* Cs3Cr2Cl9 (space group R3m): r²SCAN+U density 3.31 g cm⁻³, decomposition energy (negative if stable) 7 meV per atom
* orthorhombic NaBF4: DD-r²SCANH computed band-gap energy 15.54 eV
* K3CoF6 (space group P21/c): r²SCAN volume 15.5 Å³ per atom
* LiNiCoO3 (space group C2/m): r²SCAN+U computed band-gap energy 2.52 eV